First-principles data

TaNbCo6 in Fm-3m; vdW-DF-cx; calculated band gap 0.0 eV
SnPtS4 in P-3m1; PBE0; calculated band gap 2.3 eV
Rb2NaInF6 in I4/m, (110) in-plane biaxial strain of +2.4%; BLYP+D3(BJ); calculated band gap 5.0 eV
VWSe2Te2 in P-6m2; r2SCAN+rVV10 (remark: doubtful: the gap is so narrow that the bands may be crossed or inverted); calculated band gap 0.1 eV